DFT results

rVV10 run on C3H12AlN (space group R3m), at 2 GPa finished: volume = 8.2 Å³/atom
PBEsol run on AlGaB4 (space group Fmm2) finished: density of states within about 0.4 eV of the Fermi level = 0.139 states/eV per atom, energy relative to the Immm order = -4.937 meV/atom
r2SCAN run on tetragonal Co2NiAl5 (space group I4mm), -1.2% strain applied along the [100] axis finished: density of states within about 0.2 eV of the Fermi level = 0.531 states/eV per atom, energy relative to the unstrained cell = 0.498 meV/atom, uniaxial stress, positive in tension = -0.927 GPa
G0W0+BSE run on CaGe4O9 (space group C2) finished: refractive index at 589 nm with excitons = 1.856
LAK run on rhombohedral Cd3Mg2Te5 (space group R3m), (0001) in-plane biaxial strain of +2.4% finished: mean electron mass = 0.14 m_e
r2SCAN run on orthorhombic TaNbN2 (space group Imm2), (001) in-plane biaxial strain of +2.4% finished: density of states within about 0.2 eV of the Fermi level = 0.036 states/eV per atom, energy relative to the unstrained cell = 28.69 meV/atom, mean in-plane stress, positive in tension = 17.29 GPa
r2SCAN run on monoclinic Zn3Sn3Se5Te (space group C2/m) finished: density = 6.211 g/cm³, mean distance to the nearest neighbour = 2.772 Å, lattice constant a = 12.97 Å, lattice constant b = 5.726 Å, lattice constant c = 8.187 Å, β of the conventional cell = 109.1 °
r2SCAN run on hexagonal Zr3Ti3Pb2 (space group P-6m2) finished: energy of formation = -0.13 eV/atom